PET-OMat-S (machine-learned potential) predicts that MnTiBa2Se6 (space group P-3m1, No. 164) has an energy of formation of -1.3 eV/atom.
PBEsol predicts that Al6CoRu4Fe (space group Amm2, No. 38) (remark: not the ground state) has an energy of formation of -0.6 eV/atom.
vdW-DF-cx gives Sn2CdZnPb4Te8 (space group I4/mmm, No. 139) an energy of formation of -0.3 eV/atom.
LAK gives Ge2Si5C (space group I-4) an energy of formation of 0.1 eV/atom.
LDA predicts that NiMnS4 (space group C2/m, No. 12) (remark: doubtful: it includes the strain energy of another functional's geometry) has an energy of formation of -0.5 eV/atom.
PBEsol gives Zn3Hg2Se2S2Te (space group Pm, No. 6) an energy of formation of -0.4 eV/atom.
TPSS predicts that monoclinic WO3 (space group P21/c, No. 14) (remark: doubtful: it includes the strain energy of another functional's geometry) has an energy of formation of -2.1 eV/atom. In experiments on WO3 (P21/c), the formation enthalpy is -840 kJ/mol, or -2.18 eV/atom (yellow, 298 K).
PBEsol predicts that Y8P4TeSe3 (space group Imm2, No. 44) has an energy of formation of -1.8 eV/atom.
PET-OMat-S (machine-learned potential) gives Bi2YLa3Sb2 (space group Cmmm, No. 65) an energy of formation of -1.1 eV/atom.
PBEsol predicts that In2Sc3Te6 (space group C2/m, No. 12) has an energy of formation of -0.9 eV/atom.
N12 predicts that Al2Cu2SeTe3 (space group Cm, No. 8) (remark: doubtful: it includes the strain energy of another functional's geometry) has an energy of formation of -0.3 eV/atom.
PBEsol gives Ni2AuSn (space group I4/mmm) an energy of formation of -0.1 eV/atom.
SevenNet-l3i5+D3(BJ) (machine-learned potential) gives AlSc6N7 (space group C2/m, No. 12) an energy of formation of -2.0 eV/atom.
mBEEF predicts that PdK2SSe (space group Cm, No. 8) (remark: doubtful: it includes the strain energy of another functional's geometry) has an energy of formation of -1.1 eV/atom.
PET-OMAD-S (machine-learned potential) predicts that ZrZn2Ge2 (space group Cmcm, No. 63) has an energy of formation of -0.4 eV/atom.
MACE-MPA-0 (machine-learned potential) gives W4VTa (space group P4/mmm, No. 123) an energy of formation of -0.1 eV/atom.
r²SCAN predicts that Hf3Sc2N4 (space group P-3m1, No. 164) has an energy of formation of -1.9 eV/atom.
r²SCAN predicts that AlPt6Mg5 (space group Immm, No. 71) has an energy of formation of -1.0 eV/atom.
optB86b-vdW gives an ultrathin sheet of SnSr2I6 (space group C2/m, No. 12) (1 layer thick) (remark: doubtful: it includes the strain energy of another functional's geometry) an energy of formation of -1.6 eV/atom.
PBEsol gives GaAlCo12Ta2 (space group I4/mmm, No. 139) an energy of formation of -0.2 eV/atom.
BEEF-vdW predicts that Ga4Ni3CoIr4Fe2Hf2 (space group Fmm2, No. 42) (remark: doubtful: it includes the strain energy of another functional's geometry) has an energy of formation of -0.4 eV/atom.
SCAN gives Sr2TaNO3 (space group Cmcm) (remark: doubtful: it includes the strain energy of another functional's geometry) an energy of formation of -2.8 eV/atom.
r²SCAN gives Nb3Sc2C4 (space group C2/m, No. 12) an energy of formation of -0.8 eV/atom.
r²SCAN gives Zn8HgCdSe6Te4 (space group C2, No. 5) an energy of formation of -0.6 eV/atom.
PBEsol predicts that Ga2Al6As6BiSb (space group Cm, No. 8) has an energy of formation of -0.2 eV/atom.
r2SCAN+D3(BJ) predicts that In4Sc2Te5S3 (space group Pm, No. 6) has an energy of formation of -0.9 eV/atom.
vdW-DF2 predicts that CoMn2Fe6 (space group R-3, No. 148) (remark: doubtful: it includes the strain energy of another functional's geometry) has an energy of formation of 0.2 eV/atom.
SevenNet-0 (machine-learned potential) predicts that Ru4TiTa3 (space group Im-3m, No. 229) has an energy of formation of -0.5 eV/atom.
LDA gives ordered Sn0.25Ge0.75 (space group C2, No. 5) (remark: doubtful: it includes the strain energy of another functional's geometry) an energy of formation of 0.0 eV/atom.
PET-OMat-S (machine-learned potential) gives Fe5Sb4 (space group I4/m, No. 87) an energy of formation of 0.0 eV/atom.
r²SCAN predicts that Y2CaO4 (space group Cmcm, No. 63) has an energy of formation of -3.7 eV/atom.
SCAN+rVV10 gives BiCs4SbO5 (space group Cm, No. 8) (remark: doubtful: it includes the strain energy of another functional's geometry) an energy of formation of -1.6 eV/atom.